Computed values

According to binary-encounter-Bethe (BEB) theory on G0W0 levels//ωB97X-D3(BJ), gaseous SnF4(C2H4) (name: (ethylene)tetrafluorotin) (remark: not checked against measurements) has a peak position of the electron-impact ionization cross section of 98 eV. According to binary-encounter-Bethe (BEB) theory on G0W0 levels//ωB97X-D3(BJ), gaseous SiCl2(NCO) (name: dichloro(isocyanato)silicon) (remark: not checked against measurements) has a peak position of the electron-impact ionization cross section of 75 eV. According to binary-encounter-Bethe (BEB) theory on G0W0 levels//ωB97X-D3(BJ), gaseous CF2ClI (name: chlorodifluoroiodomethane) (remark: not checked against measurements) has a peak position of the electron-impact ionization cross section of 77 eV. At the binary-encounter-Bethe (BEB) theory on G0W0 levels//ωB97X-D3(BJ) level, gaseous InBr (name: indium monobromide) (remark: not checked against measurements) shows a peak position of the electron-impact ionization cross section of 60 eV. According to binary-encounter-Bethe (BEB) theory on G0W0 levels//ωB97X-D3(BJ), gaseous GeClBr2 (name: dibromochlorogermyl radical) (remark: not checked against measurements) has a peak position of the electron-impact ionization cross section of 61 eV. At the binary-encounter-Bethe (BEB) theory on G0W0 levels//ωB97X-D3(BJ) level, gaseous SiF3(SMe) (name: trifluoro(methanethiolato)silane) (remark: not checked against measurements) shows a peak position of the electron-impact ionization cross section of 88 eV. According to binary-encounter-Bethe (BEB) theory on G0W0 levels//ωB97X-D3(BJ), gaseous InMe2(iBu) (name: isobutyldimethylindium) (remark: not checked against measurements) has a peak position of the electron-impact ionization cross section of 72 eV. At the binary-encounter-Bethe (BEB) theory on G0W0 levels//ωB97X-D3(BJ) level, gaseous SiCl2(OEt) (name: dichloro(ethoxo)silicon) (remark: not checked against measurements) shows a peak position of the electron-impact ionization cross section of 73 eV. According to binary-encounter-Bethe (BEB) theory on G0W0 levels//ωB97X-D3(BJ), gaseous ZnH(NEt2) (name: (diethylamido)hydridozinc) (remark: not checked against measurements) has a peak position of the electron-impact ionization cross section of 78 eV. At the binary-encounter-Bethe (BEB) theory on G0W0 levels//ωB97X-D3(BJ) level, gaseous GeMe3(NHtBu) (name: (tert-butylamino)trimethylgermane) (remark: not checked against measurements) shows a peak position of the electron-impact ionization cross section of 70 eV. At the binary-encounter-Bethe (BEB) theory on G0W0 levels//ωB97X-D3(BJ) level, gaseous Te(NH2)(OtBu) (name: amido(tert-butoxo)tellurium) (remark: not checked against measurements) shows a peak position of the electron-impact ionization cross section of 70 eV. According to binary-encounter-Bethe (BEB) theory on G0W0 levels//ωB97X-D3(BJ), gaseous AlF3 (name: aluminium trifluoride) (remark: not checked against measurements) has a peak position of the electron-impact ionization cross section of 112 eV.